DFT results

1. tetragonal Co5NbSc4 in P4/mmm: r2SCAN mean Bader effective charge QB of Sc 1.43 e, mean Bader effective charge QB of Nb 0.90 e, mean Bader effective charge QB of Co -1.33 e
2. tetragonal Au2MnMg in P4/mmm: r2SCAN mean Bader effective charge QB of Mg 1.63 e, mean Bader effective charge QB of Mn 0.93 e, mean Bader effective charge QB of Au -1.28 e
3. orthorhombic Cu2CeTlCl8 in Cmmm: r2SCAN+U mean Bader effective charge QB of Tl 0.81 e, mean Bader effective charge QB of Ce 2.22 e, mean Bader effective charge QB of Cu 0.89 e, mean Bader effective charge QB of Cl -0.60 e
4. tetragonal NaRbS in P4/nmm: r2SCAN+rVV10 mean Bader effective charge QB of Rb 0.77 e, mean Bader effective charge QB of Na 0.82 e, mean Bader effective charge QB of S -1.59 e
5. cubic GaRuFeV in F-43m: r2SCAN mean Bader effective charge QB of V 1.11 e, mean Bader effective charge QB of Fe -0.27 e, mean Bader effective charge QB of Ru -1.04 e, mean Bader effective charge QB of Ga 0.20 e
6. ZrTiAu4 in P4/mmm: r2SCAN mean Bader effective charge QB of Zr 1.78 e, mean Bader effective charge QB of Ti 1.55 e, mean Bader effective charge QB of Au -0.83 e
7. orthorhombic Ga3Ca4Ge in Pmm2: r2SCAN mean Bader effective charge QB of Ca 1.35 e, mean Bader effective charge QB of Ga -1.27 e, mean Bader effective charge QB of Ge -1.61 e
8. orthorhombic PdCa2O3 in Immm: r2SCAN mean Bader effective charge QB of Ca 1.56 e, mean Bader effective charge QB of Pd 0.75 e, mean Bader effective charge QB of O -1.29 e
9. orthorhombic SnScAgSe3 in Cmcm: r2SCAN mean Bader effective charge QB of Ag 0.22 e, mean Bader effective charge QB of Sc 1.81 e, mean Bader effective charge QB of Sn 0.95 e, mean Bader effective charge QB of Se -1.00 e
10. Fe4Ge in I4/m: r2SCAN mean Bader effective charge QB of Fe 0.10 e, mean Bader effective charge QB of Ge -0.38 e
11. Y2Ag2SeS3 in Cm: r2SCAN mean Bader effective charge QB of Ag 0.33 e, mean Bader effective charge QB of Y 2.03 e, mean Bader effective charge QB of Se -1.11 e, mean Bader effective charge QB of S -1.21 e
12. orthorhombic KSb3O4Cl2 in Amm2: r2SCAN mean Bader effective charge QB of K 0.84 e, mean Bader effective charge QB of Sb 1.95 e, mean Bader effective charge QB of O -1.29 e, mean Bader effective charge QB of Cl -0.77 e
13. YInSn2Cl8 in P-1: r2SCAN+rVV10 mean Bader effective charge QB of Y 2.18 e, mean Bader effective charge QB of In 0.83 e, mean Bader effective charge QB of Sn 1.35 e, mean Bader effective charge QB of Cl -0.71 e
14. LaAg2Zn5 in Immm: r2SCAN mean Bader effective charge QB of La 1.54 e, mean Bader effective charge QB of Ag -0.66 e, mean Bader effective charge QB of Zn -0.05 e
15. orthorhombic Zr2S in Pnnm: r2SCAN mean Bader effective charge QB of Zr 0.82 e, mean Bader effective charge QB of S -1.64 e
16. Pd5Pt4Si4 in I4/m: r2SCAN mean Bader effective charge QB of Pd -0.21 e, mean Bader effective charge QB of Pt -0.88 e, mean Bader effective charge QB of Si 1.15 e